DFT results

Crystal	Method	Shortest bond from adsorbate Zr to surface Al [Å]	Shortest bond from adsorbate Zr to surface Zr [Å]	Shortest bond from adsorbate C to surface Al [Å]	Shortest bond from adsorbate Cl to surface Al [Å]	Longest Zr-C bond length within the adsorbate [Å]	Longest C-C bond length within the adsorbate [Å]
Zr(CH3CH(CH2)CH3)CpCl2 adsorbed on Al-terminated D023-ZrAl3(110)	rev-vdW-DF2	3.04	3.24	2.09	2.32	2.87	1.55